Crystal & Symmetry & Theory & Remark & Result \\
\hline
MgNa$_2$SiTe$_4$ & I$\bar{4}$ & DFT (PBEsol) & - & density 3.839 g/cm³; mean distance to the nearest neighbour 2.713 Å; lattice constant a 7.430 Å; lattice constant c 9.540 Å; mean distance from the Na site to its 4 nearest neighbours 3.188 Å \\
In2Al3GaP4Sb2 & Cm & r2SCAN meta-GGA & - & density 4.154 g/cm³; mean distance to the nearest neighbour 2.465 Å; lattice constant a 18.04 Å; lattice constant b 4.122 Å; lattice constant c 8.282 Å; β of the conventional cell 103.9 ° \\
HfSnTiZr & P4mm & r2SCAN meta-GGA & - & density 8.676 g/cm³; mean distance to the nearest neighbour 2.983 Å; lattice constant a 3.605 Å; lattice constant c 6.425 Å; mean distance from the Zr site to its 14 nearest neighbours 3.226 Å \\
PbPt$_2$SiTi$_2$ & R3m & r2SCAN meta-GGA & - & density 10.60 g/cm³; mean distance to the nearest neighbour 2.539 Å; lattice constant a 4.266 Å; lattice constant c 21.50 Å; mean distance from the Pb site to its 4 nearest neighbours 2.738 Å \\
SrCa2Ga & P4mm & r2SCAN meta-GGA & - & density 2.746 g/cm³; mean distance to the nearest neighbour 3.380 Å; lattice constant a 3.839 Å; lattice constant c 9.746 Å; mean distance from the Ga site to its 8 nearest neighbours 3.260 Å \\
Ga7P5Sb2 & R3m & r2SCAN meta-GGA & - & density 4.662 g/cm³; mean distance to the nearest neighbour 2.394 Å; lattice constant a 3.991 Å; lattice constant c 68.67 Å; mean distance from the Ga site to its 4 nearest neighbours 2.450 Å \\
AgInLa$_6$Zn$_4$ & I4/mmm & r2SCAN meta-GGA & - & density 6.639 g/cm³; mean distance to the nearest neighbour 3.267 Å; lattice constant a 5.367 Å; lattice constant c 22.88 Å; mean distance from the La site to its first shell of neighbours 3.471 Å \\
Fe$_2$HfPd$_9$ & P$\bar{3}$m1 & r2SCAN meta-GGA & not the ground state & density 11.58 g/cm³; mean distance to the nearest neighbour 2.734 Å; lattice constant a 5.529 Å; lattice constant c 6.760 Å; mean distance from Fe to its 12 nearest neighbours 2.757 Å; mean distance from Hf to its 12 nearest neighbours 2.776 Å \\
Sc3Y2N5 & Immm & DFT (PBEsol) & - & density 5.115 g/cm³; mean distance to the nearest neighbour 2.272 Å; lattice constant a 3.260 Å; lattice constant b 4.654 Å; lattice constant c 16.38 Å; mean distance from the Y site to its 6 nearest neighbours 2.368 Å \\
Se$_8$Ti$_3$Zr & R$\bar{3}$m & r2SCAN+D3(BJ) & - & density 5.119 g/cm³; mean distance to the nearest neighbour 2.569 Å; lattice constant a 7.201 Å; lattice constant c 18.78 Å; mean distance from the Se site to its 3 nearest neighbours 2.584 Å \\
HfZrSe4 & C2/m & r2SCAN+rVV10 & - & density 6.377 g/cm³; mean distance to the nearest neighbour 2.673 Å; lattice constant a 14.01 Å; lattice constant b 3.770 Å; lattice constant c 6.530 Å; β of the conventional cell 117.8 ° \\
Ir$_7$Nb & Fm$\bar{3}$m & r2SCAN meta-GGA & - & density 20.57 g/cm³; mean distance to the nearest neighbour 2.738 Å; lattice constant a 7.745 Å; mean distance from the Nb site to its 12 nearest neighbours 2.738 Å \\
Cd$_2$Se$_5$Sn$_2$Zn & R3m & r2SCAN meta-GGA & - & density 5.068 g/cm³; mean distance to the nearest neighbour 2.646 Å; lattice constant a 4.196 Å; lattice constant c 59.46 Å; mean distance from the Sn site to its 4 nearest neighbours 2.921 Å \\
Ag$_2$Zn$_3$ & R$\bar{3}$m & r2SCAN meta-GGA & - & density 8.973 g/cm³; mean distance to the nearest neighbour 2.668 Å; lattice constant a 4.410 Å; lattice constant c 13.58 Å; mean distance from the Ag site to its 14 nearest neighbours 2.884 Å \\
Cu$_2$I$_4$Zn & I$\bar{4}$2m & HSE06 hybrid DFT & - & density 5.103 g/cm³; mean distance to the nearest neighbour 2.640 Å; lattice constant a 6.164 Å; lattice constant c 11.99 Å; mean distance from the Zn site to its 4 nearest neighbours 2.639 Å \\
ZrTaTi2 & Fm-3m & r2SCAN meta-GGA & - & density 8.235 g/cm³; mean distance to the nearest neighbour 2.888 Å; lattice constant a 6.670 Å; mean distance from the Ti site to its 8 nearest neighbours 2.888 Å \\